We ran DFT-PBEsol on randomly placed interstitial C atoms in CoSi (P213) (6.2 per 100 lattice sites) (remark: the interstitials may not be on their most stable site; a cell changed shape, which a film might not allow; not fully relaxed) and found that its shortest C–C distance is 2.49 Å, its closest C···Co contact is 1.82 Å, its closest C···Si contact is 1.79 Å, its shortest Co–Co distance is 2.33 Å, its closest Co···Si contact is 2.12 Å and its shortest Si–Si distance is 2.45 Å.
When C randomly substituted for Si in CoSi2 (cobalt disilicide) (Fm-3m, #225) (defect-to-lattice-site ratio 12.1:100, corresponding to 18% of the silicon positions) is calculated with DFT-PBEsol (remark: the lattice partly rebuilt itself on relaxing; not fully relaxed), the shortest C–C distance is 2.34 Å, the closest C···Co contact is 1.83 Å, the closest C···Si contact is 1.86 Å, the shortest Co–Co distance is 2.38 Å, the closest Co···Si contact is 2.14 Å and the shortest Si–Si distance is 2.33 Å.